Computed values

r2SCAN gives YSc2Se3 (space group P-3m1) a theoretical density of 5.329 g/cm^3, an average nearest-neighbor distance ⟨dNN⟩ of 2.764 Å, a lattice parameter a of 3.934 Å, a lattice parameter c of 9.664 Å and an avg. NN distance at the Se site (6 neighbors) of 2.786 Å. PBEsol predicts that Li2ZnSiTe4 (space group P1) has a theoretical density of 4.578 g/cm^3, an average nearest-neighbor distance ⟨dNN⟩ of 2.575 Å, a lattice parameter a of 7.154 Å, a cell length b of 7.204 Å, a lattice parameter c of 9.267 Å and an avg. NN distance at the Zn site (3 neighbors) of 2.640 Å. r2SCAN+D3(BJ) gives MoW3S3Se5 (space group P3m1) a theoretical density of 8.073 g/cm^3, an average nearest-neighbor distance ⟨dNN⟩ of 2.479 Å, a lattice parameter a of 3.250 Å, a lattice parameter c of 25.60 Å and an avg. NN distance at the Mo site (6 neighbors) of 2.420 Å. PBEsol gives TaCoAl (space group P-62m) a theoretical density of 10.63 g/cm^3, an average nearest-neighbor distance ⟨dNN⟩ of 2.478 Å, a lattice parameter a of 6.671 Å, a lattice parameter c of 3.244 Å and an avg. NN distance at the Ta site (13 neighbors) of 2.813 Å.